- orthorhombic Be2Ge3O8 (space group Pmn21): HSE06 hybrid DFT theoretical bandgap 3.90 eV